Calculated properties

When a Sc_{V} center in A15 V3Au (1/24 substitution) is calculated with r2SCAN+SOC, the density of states within about 0.4 eV of the Fermi level is 1.272 states/eV per atom.
We ran r2SCAN+rVV10 on D019 MoCo3 and found that its density of states within about 0.4 eV of the Fermi level is 0.710 states/eV per atom, its spin polarisation near the Fermi level is 1.02 % and its largest spin moment on one atom is 0.825 μB.
When a neutral B_{i} center in UBC (Cmcm) (supercell size: 24 atoms) is calculated with r2SCAN meta-GGA, the density of states within about 0.4 eV of the Fermi level is 1.087 states/eV per atom.
We ran AM05 on Mg4Ag3Ga (P4/mmm) and found that its density of states within about 0.4 eV of the Fermi level is 0.297 states/eV per atom.